Computed values

crystal; case; functional; remark; initial-state Bader charge of Hf (no core hole) [e]; Q_Bader of Hf (final state, incl. core-hole charge) [e]; screening electrons gained by the adsorbate with the core hole (Bader count, which overstates charge transfer)
amorphous HfO2 with a surface OH density of 6.7 nm⁻²; Hf atom (bonded to 4 O, and to 3 O of the surface) of intact adsorbed Hf(OMe)4, adsorbed at an areal density of 0.84/nm²; r²SCAN on r²SCAN+rVV10 geometries; one small patch, and a learned potential made the glass; 2.65; 2.77; 0.41